Simulation summary

Q: What does r2SCAN give for Hf$_5$MoN$_6$ (C2/m, No. 12)?
A: The reflectivity at 450 nm is 66 %, the reflectivity at 550 nm is 69 %, the reflectivity at 633 nm is 72 % and the reflectivity at 650 nm is 72 %.

Q: What does HSE06 give for Cr$_2$LiN$_3$ (Cmcm, No. 63)?
A: The calculated band gap is 0.0 eV.

Q: What does r2SCAN+rVV10 give for Ag2SbTe2Se (Cmc21)?
A: The N(E$_F$) is 0.60 per eV per atom.

Q: What does r2SCAN give for K$_4$SiSnZn$_2$ (Amm2, No. 38)?
A: The average QTAIM charge of K is 0.73 e, the average QTAIM charge of Zn is -0.28 e, the average QTAIM charge of Sn is -1.22 e and the average QTAIM charge of Si is -1.13 e.

Task: estimate the r2SCAN result for CNi$_2$RhZn (P4/mmm, No. 123).
Answer: plasma frequency 3.74 eV, Fermi velocity v$_F$ (rms) 2.94 ×10⁵ m/s, λ × ρ$_0$ 11.4 ×10⁻¹⁶ Ω m², minimum plasma energy ħω_p 3.54 eV, largest principal value of ω$_p$ 4.12 eV and resistivity–mean free path product along the best axis 9.06 ×10⁻¹⁶ Ω m²

Task: estimate the r2SCAN result for EuOsP$_2$Ru (I$\bar{4}$m2, No. 119).
Answer: μ$_{0M}$ 0.91 T and spin polarization at E$_F$ 35 %

Task: estimate the r2SCAN result for In$_5$PdSr (P4/mmm, No. 123).
Answer: small-sphere absorption in water over the 400–700 nm range 14 μm²/μm³ and small-sphere absorption in water over the 700–1350 nm range 3.1 μm²/μm³

Task: estimate the r2SCAN+rVV10 result for Ba$_2$Bi$_4$Pd$_3$Rh (P$\bar{4}$m2, No. 115).
Answer: n(Ba 5p) per atom summed over filled states 6.0, DOS-weighted average of E − E$_F$ over occupied Ba 5p states -13.72 eV, n(Rh 4d) per atom summed over filled states 8.6, DOS-weighted average of E − E$_F$ over occupied Rh 4d states -1.90 eV, n(Pd 4d) per atom summed over filled states 9.4 and DOS-weighted average of E − E$_F$ over occupied Pd 4d states -3.04 eV

Q: What does r2SCAN+rVV10 give for Am$_2$CePo$_3$ (Immm, No. 71)?
A: The magnetic moment per atom is 0.0 μB/atom.

Task: estimate the r2SCAN result for SrNi4Sb12 (Im-3).
Answer: lightness (L*) 80, a* coordinate in CIELAB color space 0.00, colour coordinate b* 1 and metric chroma C*$_{ab}$ 1

Q: What does r2SCAN give for AuPdSr$_2$ (P2$_1$/m, No. 11)?
A: The imaginary part of the dielectric constant due to interband transitions at 3 eV is 8.0 and the imaginary part of the dielectric constant due to interband transitions at 5 eV is 3.4.

Q: What does r2SCAN+rVV10 give for CrHf$_3$S$_8$ (R$\bar{3}$m, No. 166) (remark: metallic, and in good metals electrons carry most of the heat)?
A: The bulk-to-shear modulus ratio is 2.57, the speed of longitudinal sound waves is 3.34 km s⁻¹, the S-wave velocity V$_S$ is 1.69 km s⁻¹, the average sound velocity is 1.90 km s⁻¹, the Debye temperature θ$_D$ is 203 K and the glass limit of κ$_{lat}$ is 0.48 W/m-K.